{"formula": "Ca₂MnV₂O₈·2H₂O", "sg": "P1̄", "xc": "r²SCAN+U shifted to the HSE06 gap", "refractive index at long wavelengths": 1.91, "electronic permittivity": 3.65, "refractive index at 589 nm": 1.96, "birefringence at long wavelengths": 0.049, "birefringence at 589 nm": 0.063, "Abbe number": 24}